Calculated properties

At the HSE06 hybrid DFT level, Pt<sub>2</sub>Ge<sub>2</sub>TeSe in P2<sub>1</sub> (2:2 superlattice) shows an average distance from Te to its 4 nearest neighbors of 2.630 Å and an average distance from Se to its 4 nearest neighbors of 2.576 Å.
At the DFT (PBEsol) level, AuLa<sub>2</sub>LiO<sub>2</sub>TeS in Pm (2:2 superlattice) shows an average distance from Te to its 4 nearest neighbors of 2.770 Å and an average distance from S to its 4 nearest neighbors of 2.557 Å.
According to r2SCAN meta-GGA, TiCr<sub>2</sub>Te<sub>2</sub>Se<sub>2</sub> in Cm (1:1 superlattice) has an average distance from Te to its 4 nearest neighbors of 2.767 Å and an average distance from Se to its 4 nearest neighbors of 2.621 Å.
At the r2SCAN meta-GGA level, ordered CdTe0.5S0.5Se2 in C2/m (SL with (m, n) = (2, 2)) shows an average distance from Te to its 4 nearest neighbors of 2.802 Å and an average distance from S to its 4 nearest neighbors of 2.574 Å.
At the r2SCAN meta-GGA level, Ag<sub>2</sub>Sb<sub>2</sub>TeSe in P2<sub>1</sub>/c (2:2 superlattice) shows an average distance from Te to its 4 nearest neighbors of 2.772 Å and an average distance from Se to its 4 nearest neighbors of 2.633 Å.